Simulation summary

According to DFT (PBEsol), the (001) surface plane of tetragonal NSc$_2$ (space group I4$_1$/amd, tetragonal) (film thickness 9.5 Å) has a calculated bandgap of 0.00 eV.
At the DFT (PBEsol) level, the (110) surface plane of monoclinic Ag$_2$AlLa$_8$ (space group C2/m, monoclinic) (film thickness 9.8 Å) shows a γ$_{surf}$ of 0.96 J m⁻².
At the BEEF-vdW level, the (100) surface plane of tetragonal Cu$_2$InPd$_2$Sn (space group I4mm, tetragonal) (film thickness 7.5 Å) (remark: doubtful: it includes the strain energy of another functional's geometry) shows a γ$_{surf}$ of 0.93 J m⁻².
At the MS2 level, the (100) surface plane of tetragonal Cl$_2$CsLi (space group P4/nmm, tetragonal) (film thickness 12.1 Å) shows an electron affinity (EA) of 0.98 eV.